DFT results

RPBE gives In-site Ge in InP (1 in 27) (remark: doubtful: it includes the strain energy of another functional's geometry) a substitution energy E_sub of 1.01 eV.
SevenNet-0 (machine-learned potential) predicts that Y substituting for La (site 2 of 2) in cubic La2O3 (space group Ia-3) (1 in 16) has a substitution energy E_sub of -0.03 eV.
r2SCAN predicts that Sn-site P in cubic ordered Sn0.25Si0.75C (space group P-43m) (1 in 4) (remark: doubtful: it includes the strain energy of another functional's geometry) has a substitution energy E_sub of -1.25 eV.
PBE+D3(BJ) gives S-site N (next to 3 Nb) in hexagonal NbMoS4 (space group P-6m2) (1 in 16) a substitution energy E_sub of 1.49 eV.